the reaction Co(CH2CHCH2)(CO)3* → Co(CO)3* + CH2CHCH2* on Co/Si-terminated CoSi(100) precovered with 5.1 I per nm², 1.56 nm² cell; rev-vdW-DF2; d_TS(Co-C), breaking bond: 2.97 angstrom; absolute value of the transition-state imaginary frequency, frozen slab: 98 cm^-1; q_Bader(ads) at the TS: -0.96 e; ΔZPE‡ (forward): -0.03 eV